DFT results

rev-vdW-DF2//r2SCAN+rVV10 predicts that the reaction Sn(tfac)4* + 4 H* (on O) → Sn vacancy holding 4 H + Sn(tfac)4(g) (tfac = trifluoroacetylacetonate) at a top Sn atom (originally bonded to 5 O) on clean (110) facet of rutile-structured SnO2 (1.29 nm² cell) (remark: not checked against measurements; a state may be metastable; crowded by its periodic images; sensitive to the slab's thickness) has a desorption energy of the etch product of 2.55 eV.
rev-vdW-DF2//r2SCAN+rVV10 predicts that the reaction Zr(C2H5)* + 3 F* → Zr vacancy + ZrF3(C2H5)(g) at a top Zr atom (originally bonded to 6 F; already out on the surface, 6.4 Å from its lattice site) on F-terminated m-ZrO2(-111) (18.0 F nm⁻²) (in a rebuilt form of the surface, 1.33 nm² cell) (remark: not checked against measurements; includes a rearrangement of the surface; the surface has many rebuilt forms, and lower ones may exist; the surface is metastable, as it has a lower form) has a desorption energy of the etch product of 1.72 eV.
HSE06-D3(BJ)//r2SCAN+rVV10 gives the reaction Al(PEt3)2* + 3 F* → AlF3(PEt3)2(g) at the added Al atom (originally bonded to 5 F) on α-AlF3(01-12) with one extra AlF3 formula unit (1.92 nm² cell) (remark: not checked against measurements; a state may be metastable) a desorption energy of the etch product of 3.66 eV.
HSE06-D3(BJ)//r2SCAN+rVV10 gives the reaction Hf(CH3COO)4* → Hf vacancy + Hf(CH3COO)4(g) at a top Hf atom (originally bonded to 4 O and 3 Cl) on chlorinated (-111) facet of m-HfO2 carrying 9.2 Cl per square nanometre (1.31 nm² cell) (remark: not checked against measurements; includes the strain of a crowded layer; may include a rearrangement of the surface) a desorption energy of the etch product of 3.89 eV.
r2SCAN+rVV10 gives the reaction Co(NMe2)2* → Co(NMe2)2(g) at the added Co atom (originally bonded to 4 Cl) on CoCl2(10-14) surface with one added formula unit of CoCl2 (1.49 nm² cell) (remark: not checked against measurements) a desorption energy of the etch product of 2.75 eV.
r2SCAN+rVV10 predicts that the reaction LaBr3* → La vacancy + LaBr3(g) at a top La atom (originally bonded to 8 Cl) on (10-10) facet of LaCl3 (1.96 nm² cell) (remark: not checked against measurements) has a desorption energy of the etch product of 4.95 eV.
HSE06-D3(BJ)//r2SCAN+rVV10 gives the reaction Ni(NH2)2* → Ni vacancy + Ni(NH2)2(g) at a top Ni atom (originally bonded to 5 Cl) on (10-14) facet of NiCl2 (1.44 nm² cell) (remark: not checked against measurements; another spin state is close in energy) a desorption energy of the etch product of 3.82 eV.
HSE06-D3(BJ)//r2SCAN+rVV10 gives the reaction Ga(OH)2* + F* → Ga vacancy + GaF(OH)2(g) at a top Ga atom (originally bonded to 5 F) on 5-fold site on the GaF3(01-12) surface (2.01 nm² cell) (remark: not checked against measurements) a desorption energy of the etch product of 4.98 eV.
RPBE//r2SCAN+rVV10 predicts that the reaction Si(SCH3)4* + 4 H* (on O) → Si vacancy holding 4 H + Si(SCH3)4(g) at a top Si atom (originally bonded to 4 O) on amorphous SiO2 with 1.4 free OH per nm² (1.45 nm² cell) (remark: not checked against measurements; a state may be metastable; another Si also takes a fifth neighbour, which the equation doesn't show; one patch of a glass that a learned potential made; the site is in a strained three-membered ring; the surface is metastable, as it has a lower form) has a desorption energy of the etch product of -0.24 eV.
rev-vdW-DF2//r2SCAN+rVV10 gives the reaction Ba(NMe2)* + F* → Ba vacancy + BaF(NMe2)(g) at a top Ba atom (originally bonded to 7 F) on BaF2(111) (1.48 nm² cell) (remark: not checked against measurements) a desorption energy of the etch product of 4.95 eV.
rev-vdW-DF2//r2SCAN+rVV10 predicts that the reaction Sc(NMe3)* + 3 F* → Sc vacancy + ScF3(NMe3)(g) at a top Sc atom (originally bonded to 5 F) on 5-fold site on the ScF3(100) surface (1.62 nm² cell) (remark: not checked against measurements; includes a rearrangement of the surface; the vacancy's form may be peculiar to r2SCAN+rVV10) has a desorption energy of the etch product of 4.97 eV.
r2SCAN+rVV10 predicts that the reaction Hf(OH)3* + F* → Hf vacancy + HfF(OH)3(g) at a top Hf atom (originally bonded to 6 F) on (100) facet of HfF4 (1.52 nm² cell) (remark: not checked against measurements) has a desorption energy of the etch product of 4.44 eV.